Calculated properties

When C₂SiTa (P3m1) (under +4.5% of biaxial strain in the (0001) plane (on the ordered crystal's own axes)) is calculated with PBE, the density of states within about 0.4 eV of the Fermi energy is 0.413 states/eV per atom.